DFT results

hydroxylated tetragonal SrTiO3(001), SrO-ended, with 3.3 OH that bridge two Sr and 3.3 lattice OH per nm², etch step *Sr + *OH + HF(g) + NH3(g) → *Sr-F + H2O(g) + NH3(g) (HF turning OH into H2O, with NH3 as the proton's relay, with its F going to Sr), cell area 1.21 nm² by r²SCAN+rVV10 (remark: the surface is metastable, as it has a lower form) → new strontium–fluorine bond length in the product 2.46 Å